DFT results

Crystal & System & Method & Remark & Activation barrier relative to the adsorbed state [eV] & Saddle-point energy relative to the isolated reactants [eV] \\
\hline
a-HfO2 with an OH site density of 6.7 sites/nm² & reaction O-H* + Si2H6 → O-SiH2(SiH3)* + H2, 1.19 nm² of surface per supercell & optB88-vdW//r²SCAN+rVV10 & r2SCAN+rVV10 missed its lab check on barriers; one patch of a glass that a learned potential made & 0.85 & 0.17 \\